DFT results

* ice VIII (H2O) (I4_1/amd): HSE06 calculated electronic band gap 7.28 eV [measured: H2O (ice, P63/mmc): optical gap = 7.4 eV (ultraviolet absorption edge)]
* KAs2O3I (R3m): HSE06 calculated electronic band gap 4.09 eV
* tetragonal ordered Zr0.75Ti0.25O2 (I-42m): DD-r2SCANH with spin-orbit coupling calculated electronic band gap 5.64 eV
* monoclinic TiNiCa2O6 (C2/m): HSE06 calculated electronic band gap 1.90 eV
* orthorhombic Sr3GeN (Cmcm): r2SCAN+rVV10 calculated electronic band gap 0.00 eV
* Zr2CBr2 (P-3m1): r2SCAN+rVV10 calculated electronic band gap 0.00 eV
* trigonal TiBeBaO4 (P3): HSE06 calculated electronic band gap 5.25 eV
* orthorhombic CaGeO4H2 (Fdd2): r2SCAN calculated electronic band gap 4.60 eV
* triclinic Sn2Hg5F12 (P-1): r2SCAN+rVV10 calculated electronic band gap 2.00 eV
* hexagonal LiH (P6_3/mmc): r2SCAN calculated electronic band gap 4.25 eV
* tetragonal Zn2PdNi (I4/mmm): r2SCAN calculated electronic band gap 0.00 eV
* orthorhombic Zn2AsN3 (Cmc2_1): HSE06 calculated electronic band gap 3.03 eV
* BaCa2Bi2 (Pnma): HSE06 calculated electronic band gap 0.28 eV
* orthorhombic La3Si2I2 (Immm): r2SCAN+rVV10 calculated electronic band gap 0.00 eV
* tetragonal GaLiH4 (I-4): G0W0 with spin-orbit coupling calculated electronic band gap 7.67 eV
* Bi2S2IBr (Pmm2): HSE06+D3 calculated electronic band gap 1.84 eV
* tetragonal PbPt3P (P4mm): r2SCAN calculated electronic band gap 0.00 eV
* cubic NaKSiF6 (F-43m): HSE06 calculated electronic band gap 9.84 eV
* rhombohedral Ho4Ba3O9 (R32): HSE06 (remark: 4f levels left out) calculated electronic band gap 4.74 eV
* PbZrS3 (Pnma): G0W0 with spin-orbit coupling calculated electronic band gap 1.59 eV
* Cd2SbP2I (C2/c): r2SCAN+rVV10 calculated electronic band gap 1.60 eV
* w-BN (P6_3mc): HSE06 calculated electronic band gap 6.53 eV [measured: BN (phase not stated): band gap = 6.0 eV]
* tetragonal ordered ZnTe0.2Se0.8 (I-4m2): HSE06 calculated electronic band gap 2.07 eV
* rhombohedral Sn2SeI2 (R-3m): HSE06 calculated electronic band gap 1.07 eV